First-principles data

Formula, Symmetry, Case, Functional, Remark, Result
Dy2ZnGa2O7, Pnnm, -, HSE06, 4f levels left out, calculated band gap 4.16 eV
Au₂S₃Si (011), "P-1, no. 2", -, r2SCAN+rVV10, -, surface energy 0.32 J/m²
InAsO4, Pbcn, -, DD-r2SCANH with spin-orbit coupling, -, excess of the least direct gap over the band gap by DD-r2SCANH 0.02 eV
BrNbO₂, "Pnma, no. 62", -, r2SCAN+D4, -, bulk modulus 34 GPa
Ga₃Mg₃NaTe₈, "P-4, no. 81", -, "the study of doping limits (r2SCAN, against HSE06's band edges)", -, p-type doping limit above the valence-band top 0.89 eV; n-type doping limit below the conduction-band bottom 0.68 eV; lower doping limit 0.68 eV
MnN, "Cm, no. 8", -, r2SCAN, -, shear modulus 120 GPa; Young's modulus 296 GPa
In₂Mo₂N₃ (0001), "P-6m2, no. 187", -, r2SCAN+rVV10, -, surface energy 0.57 J/m²
Ba2Gd2O5, P4mm, -, HSE06, -, calculated least direct gap 3.86 eV
Cd₃Se₄TeZn₂, "Imm2, no. 44", -, r2SCAN+rVV10, -, shear modulus 19 GPa; Young's modulus 51 GPa
BeHg₃Se₅Zn, "P1, no. 1", -, r2SCAN+rVV10, -, bulk modulus 60 GPa
HgS₄Zn₃, "Pmn2₁, no. 31", -, r2SCAN, -, density 5.19 g/cm³; energy above competing phases 16 meV/atom; cohesive energy 2.87 eV/atom
As₂Co₅Ga₃, "R-3m, no. 166", no spin, r2SCAN+rVV10, -, volume 11.8 Å³ per atom